First-principles data

| Formula | Space group | Method | Drude plasma energy ħΩ_p [eV] | Fermi velocity v_F (rms) [×10⁵ m/s] | ρ_0λ product [×10⁻¹⁶ Ω m²] | Smallest principal plasma frequency [eV] | Largest intraband plasma frequency [eV] | ρλ product along the best axis [×10⁻¹⁶ Ω m²] |
|---|---|---|---|---|---|---|---|---|
| Mg₃Cu₅ | P4/mmm, no. 123 | r2SCAN meta-GGA | 7.88 | 10.7 | 8.79 | 7.85 | 7.90 | 8.48 |